DFT results

Task: estimate the DFT (r2SCAN) result for NdMoO4Cl [Pbam].
Answer: average Bader volume of Nd 16.6 Å3, average Bader volume of Mo 11.2 Å3, average Bader volume of O 17.0 Å3 and average Bader volume of Cl 32.3 Å3

Task: estimate the DFT (r2SCAN) result for Ti6Si2P [P-62m, no. 189].
Answer: average Bader volume of Ti 11.7 Å3, average Bader volume of Si 23.3 Å3 and average Bader volume of P 21.1 Å3

Q: What does DFT (r2SCAN) give for LaNi3PdGa [P2/m]?
A: The average Bader volume of La is 20.0 Å3, the average Bader volume of Ni is 13.3 Å3, the average Bader volume of Pd is 19.3 Å3 and the average Bader volume of Ga is 13.8 Å3.

Task: estimate the DFT (r2SCAN) result for TiNb4In [Cmmm, no. 65].
Answer: average Bader volume of Ti 12.5 Å3, average Bader volume of Nb 18.5 Å3 and average Bader volume of In 22.8 Å3

Q: What does DFT (r2SCAN) give for Eu2PdH4 [Pnma, no. 62]?
A: The average Bader volume of Eu is 20.3 Å3, the average Bader volume of Pd is 21.7 Å3 and the average Bader volume of H is 8.2 Å3.

Q: What does DFT (r2SCAN) give for Mg4Au2Ga3 [P-1]?
A: The average Bader volume of Mg is 6.7 Å3, the average Bader volume of Au is 32.7 Å3 and the average Bader volume of Ga is 26.0 Å3.

Task: estimate the DFT (r2SCAN) result for Y4AsSe3 [I4/mmm, no. 139].
Answer: average Bader volume of Y 16.0 Å3, average Bader volume of As 33.6 Å3 and average Bader volume of Se 31.7 Å3

Task: estimate the DFT (r2SCAN) result for Cu2SF [R-3m, no. 166].
Answer: average Bader volume of Cu 12.7 Å3, average Bader volume of S 21.3 Å3 and average Bader volume of F 18.8 Å3

Task: estimate the r2SCAN+rVV10 result for KTlBr4 [Pnna].
Answer: average Bader volume of K 21.6 Å3, average Bader volume of Tl 23.6 Å3 and average Bader volume of Br 40.7 Å3

Task: estimate the DFT (r2SCAN) result for Ni8SbAs2 [C2/m, no. 12].
Answer: average Bader volume of Ni 11.1 Å3, average Bader volume of Sb 17.1 Å3 and average Bader volume of As 14.1 Å3

Task: estimate the DFT (r2SCAN) result for LiWSbO6 [Pbcn, no. 60].
Answer: average Bader volume of Li 3.2 Å3, average Bader volume of W 9.4 Å3, average Bader volume of Sb 8.9 Å3 and average Bader volume of O 13.4 Å3

Q: What does DFT (r2SCAN) give for NiMn2Se4 [C2/m, no. 12]?
A: The average Bader volume of Ni is 11.3 Å3, the average Bader volume of Mn is 11.0 Å3 and the average Bader volume of Se is 25.0 Å3.